V5MoFe4 (space group P4/mmm, No. 123) | DFT-PBEsol | K_0 234 GPa